With RPBE, we obtain for a Ge3≡Ge• dangling bond near the GeO2/Ge(001) interface (1.5 Å into the Ge from interface 2, total charge 0, reaction: Ge• + H2 → Ge-H + H) (remark: one path at one site in one model; the released atom ends up bonded, not free; the reactants have a lower arrangement; not checked against measurements) a formation energy of the initial state from the neutral dangling bond and gas-phase H2 of 0.63 eV. Calculations on an O atom (bonded to 4 In; 3.58 Å from the defect) at an O vacancy holding one H (charge +1; as H on metal; the missing O was bonded to 3 In; nearest metals In at 1.9 Å, In at 2.0 Å, In at 2.9 Å, In at 3.6 Å and In at 3.7 Å) in amorphous In2O3 (a-In2O3) with HSE06 on r2SCAN geometries (remark: such values missed their lab check; a learned potential made the glass) yield a nuclear quadrupole coupling constant C_Q of ¹⁷O of -3.39 MHz. With r2SCAN+rVV10, we obtain for the removal of one surface atom as SiF4(g) on rearranged configuration of a-SiO2 with free surface OH after HF adsorption at 5.5 molecules/nm² (1.45 nm² surface cell) (remark: not checked against measurements; a rebuilt layer, which a real surface needn't reach; an upper bound; one patch of a glass that a learned potential made) a lowest removal energy found among the sites, with any ligands supplied by the surface of 0.97 eV. With scalar-relativistic Hartree-Fock, we obtain for the isolated neutral Ba–Pb diatomic system (head-on approach along the lowest potential curve found, at the stated c.m. energy) (remark: not checked against measurements; lacks spin-orbit coupling, which matters here) a distance of closest approach at 1 eV of 2.612 Å, a distance of closest approach at 3 eV of 2.420 Å, a distance of closest approach at 10 eV of 2.043 Å, a distance of closest approach at 30 eV of 1.708 Å and a distance of closest approach at 100 eV of 1.353 Å. Calculations on the dissociation of SiH2N(C(CH3)(NCH(CH3)2))(CH(CH3)2)* into SiHN(C(CH3)(NCH(CH3)2))(CH(CH3)2)* and H* on the Co(0001) surface with RPBE//rev-vdW-DF2 (remark: the barrier may be far too high, as the path may not begin at the reactant's lowest pose) yield an activation energy from the adsorbed reactant of 1.16 eV. With optB88-vdW//rev-vdW-DF2, we obtain for the decomposition of surface-bound Zn(C2H5)F to surface-bound Zn(C2H5) and fluorine adatom on W(110) (remark: the same calculation in rev-vdW-DF2 missed its lab check; an adsorbate has partly split; no saddle, as the path falls straight to the products; the top lies below the separated reactants or products) an activation energy along the proposed path, from the adsorbed reactant of -0.03 eV. Calculations on w-AlN with Ca at 12.5% of the metal sites and charge-balancing vacancies at 4.17% of the N sites (cell and ions relaxed to zero stress, single Al42Ca6N46 SQS cell) with DFT-LDA (remark: the same calculation in r2SCAN+rVV10 missed its lab check) yield an ε∞ perpendicular to c of 5.07 and an ε∞,∥ of 5.28. With transition-state theory on optB88-vdW//r2SCAN+rVV10, we obtain for the reaction Hf(NEtMe)4 → Hf(NEtMe)3* + NEtMe* (Hf(NEtMe)4 = tetrakis(ethylmethylamido)hafnium) at a full inhibitor layer of acetylacetone (enol) (bound by Hacac → C5H7O2* + ½ H2; 2.5 per nm²), less one molecule per cell, on bare ruthenium(0001) (supercell area 1.57 nm², p_gas = 10 Pa) (remark: not checked against measurements; from a constrained structure, not a true saddle; with estimated vibrations) a common logarithm of the forward reaction rate coefficient (per second, from the adsorbed state) at 250 °C of -1.8.